GGA-PBEsol run on α-cristobalite SiO2(101) with 4.9 single silanols per nm², band of the rock of CH3 bonded to Si (the 3rd highest in wavenumber of 3 such; one mode per cell) at the reacting site before the step O-SiMe3* + ZnEt2 → O-ZnEt* + SiMe3Et (earlier: SiMe3(NMe2) binds at O-H and loses NMe2 as HNMe2), 1.6 nm² cell (remark: not checked against measurements; less sure, as it couples to atoms that were held) finished: out-of-plane IR intensity per cell = 0.2 km/mol